Simulation summary

We ran r²SCAN+rVV10 on Cl substituting for Co at the coincidence interface of Si-terminated CoSi2(111) with two sheets of graphene (most stable site, one solute atom per 1.10 nm², matched at 3:7 surface cells, rotated by 10.9°, graphene strained by 0.1% and 0.1%) (remark: an idealized interface, with no sites tried inside the graphene) and found that its d_min(Cl-Si) at the Cl solute is 2.29 Å, its d_min(Cl-C) at the Cl solute is 2.87 Å, its Q_Bader(Cl solute) is -0.74 e, its Hirshfeld-partitioned magnetic moment of solute Cl is 0.00 μB and its Cl solute Voronoi volume is 20.4 Å³.

We ran r²SCAN+rVV10 on Cl substituting for Si at the coincidence interface of Pnma NiSi(010) with two sheets of graphene (most stable site, one solute atom per 1.13 nm², matched at 4:21 surface cells, rotated by 12.6°, graphene strained by 2.4% and 1%) (remark: an idealized interface, with no sites tried inside the graphene) and found that its d_min(Cl-Si) at the Cl solute is 2.15 Å, its d_min(Cl-Ni) at the Cl solute is 2.26 Å, its d_min(Cl-C) at the Cl solute is 2.82 Å, its Q_Bader(Cl solute) is -0.73 e and its Cl solute Voronoi volume is 21.6 Å³.